compound, space group, case, method, calculated band-gap energy [eV]
SnIrSe₄, No. 12, "two-dimensional (2D) nanosheet, 4 layers thick", HSE06+D3(BJ), 0.00